DFT results

[rev-vdW-DF2] α-cristobalite SiO2(101) surface with 4.9 single silanol groups per nm², band of the bend of CH bonded to two C and Hf (the 7th highest in wavenumber of 7 such; 2 modes per cell) at the reacting site after the step O-H* + Hf(MeCp)2Me(OMe) → O-Hf(MeCp)Me(OMe)* + MeCpH, 1.6 nm² supercell (remark: such values missed their lab check in r2SCAN+rVV10; the product may have lower forms): mean harmonic wavenumber weighted by IR intensity = 798 cm-1